Within HSE06+BSE, trigonal K<sub>3</sub>NaMoWO<sub>8</sub> in P3m1, #156 (+1% strain applied along the [11-20] axis) is found to have an exciton binding energy (lowest direct state) of 3.230 eV and a refractive index at 589 nm including excitonic effects of 1.728.

orthorhombic In<sub>2</sub>BiSbO<sub>8</sub> in Immm, #71 was studied in MACE-MPA-0 (machine-learned potential), where its bulk elastic modulus equals 143 GPa.

BaSr3Hg4In4 in Pm was studied in BLYP (remark: doubtful: it includes the strain energy of another functional's geometry), where its formation enthalpy equals -0.38 eV per atom.

Within r2SCAN, orthorhombic Al<sub>2</sub>In<sub>2</sub>AsBi<sub>3</sub> in Pmm2, #25 is found to have a maximum phonon frequency at Γ (simulation cell) of 312.4 cm^-1 and an excess enthalpy over a mechanical mixture of Pmm2 Al<sub>4</sub>AsBi<sub>3</sub> and Pmm2 In<sub>4</sub>AsBi<sub>3</sub> of 6.458 meV per atom.

tetragonal CsRb<sub>2</sub>TaSe<sub>4</sub> in I-42m, #121 was studied in evGW@r2SCAN, where its calculated direct band gap equals 4.447 eV.

tetragonal ordered In<sub>0.75</sub>Al<sub>0.25</sub>P in I-42m, #121 ((100) in-plane biaxial strain of -2.4%) was studied in r2SCAN, where its lattice parameter c equals 11.29 Å, its calculated density equals 4.335 g cm⁻³, its mean nearest-neighbour (NN) spacing equals 2.426 Å, its minimum first-shell distance around In equals 2.528 Å, its first-shell In bond distance (max.) equals 2.547 Å and its lattice strain Δd/d<sub>0</sub> of the (100) planes equals 2.495 %.

monoclinic HfSSe in C2/m, #12 was studied in r2SCAN+rVV10, where its calculated density equals 6.522 g cm⁻³, its mean nearest-neighbour (NN) spacing equals 2.585 Å, its lattice parameter a equals 12.63 Å, its unit-cell edge length b equals 3.690 Å, its lattice parameter c equals 6.390 Å and its β angle of the conventional unit cell equals 98.25 °.

Within rev-vdW-DF2, orthorhombic NbVN<sub>2</sub> in Pmm2, #25 (m/n superlattice, m = 1, n = 1) is found to have a V/N of 9.8 Å^3/atom.

Within r2SCAN, rhombohedral InGa<sub>2</sub>BP<sub>4</sub> in R3m, #160 ((0001) in-plane biaxial strain of +0.5%) (remark: without LO-TO splitting) is found to have a highest-frequency Γ mode without LO–TO splitting of 725 cm^-1.

orthorhombic Hf<sub>3</sub>Rh<sub>6</sub>ZnGa<sub>2</sub> in Immm, #71 was studied in PET-MAD-S 1.6 (machine-learned potential), where its V/N equals 15.3 Å^3/atom.

Within HSE06, cubic YGa<sub>3</sub> in Pm-3m, #221 is found to have a near-Fermi-level density of states (DOS, window half-width ≈ 0.2 eV) of 0.474 states/eV per atom and an average v<sub>F</sub> of 5.565 10⁵ m/s.

rhombohedral Cd<sub>5</sub>SSe<sub>3</sub>Te in R3m, #160 was studied in LDA, where its formation enthalpy equals -0.43 eV per atom.